First-principles data

Crystal, Space group, Case, Method, Remark, Surface energy [J/m2]
LiPdH3(210) surface, Pm-3m, -, r2SCAN, -, 0.77
PrMnRhSi2(001) surface, I-4m2, -, r2SCAN, -, 1.74
Ti5Sb(001) surface, C2/m, -, r2SCAN, -, 1.49
MgCrO4(112) surface, Cmcm, spin-unpolarized, r2SCAN, -, 0.56
TaFeGe(013) surface, Pnma, spin-unpolarized, PBEsol, -, 2.42
Ti6CN(11-21) surface, P-31c, -, r2SCAN, -, 2.36
LiSi2P3(110) surface, Cmc2_1, -, r2SCAN, -, 0.67
Ti2Ni(311) surface, Fd-3m, -, r2SCAN, -, 2.21
Ag2ZnSiTe4(110) surface, I-4, -, r2SCAN+rVV10, -, 0.56
Mn5B3(213) surface, I4/mcm, -, r2SCAN, -, 2.55
SmHfF7(001) surface, P2_1, -, r2SCAN+rVV10, -, 0.40
Au2BrCl3, P-1, (012) surface, r2SCAN+rVV10, -, 0.21
CaCu2P2(116) surface, I4/mmm, -, r2SCAN, -, 0.60
PrAsTe, Pnma, (111) surface, r2SCAN, -, 0.69
Th3Ni2B2C3(112) surface, I4/mmm, spin-unpolarized, r2SCAN, -, 1.30
Cs4InI5(341) surface, P4, -, r2SCAN+rVV10, -, 0.23
ThMnCo4, P-6m2, (30-31) surface, r2SCAN, -, 1.97
cubic antiperovskite Ca3SbN(110) surface, -, -, r2SCAN, may be polar, 1.69
Mg2Ni7(110) surface, C2/m, -, PBEsol, -, 2.02
MgAs2(301) surface, Pna2_1, -, r2SCAN, may be polar, 0.58
Ti3NbAl2, P-3m1, (02-21) surface, PBEsol, -, 2.42
Sr2ZnReO6(100) surface, I4/m, -, r2SCAN, -, 0.92
Sr5Cu2O8(101) surface, I4/mmm, -, r2SCAN, -, 0.90
tetragonal Fe2B(103) surface, I4/mcm, -, r2SCAN, -, 2.86
Ti3Nb2Ge3(10-12) surface, P6_3/mcm, -, r2SCAN, -, 1.89
BaCo2Ge2(001) surface, I4/mmm, spin-unpolarized, PBEsol, -, 0.88
wurtzite BP, P63mc, (21-30) surface, r2SCAN, -, 1.73
AgCdInS3(100) surface, Cm, -, r2SCAN+rVV10, may be polar, 0.66
Cd2ZnTe3(010) surface, Cc, -, r2SCAN+rVV10, -, 0.39
antiperovskite Co3SnC, Pm-3m, (100) surface, r2SCAN, -, 1.43
Sc3AsTe3(001) surface, P2_1/m, -, r2SCAN+rVV10, -, 0.39
BeCdSn2P4(123) surface, I-4, -, r2SCAN+rVV10, may be polar, 1.00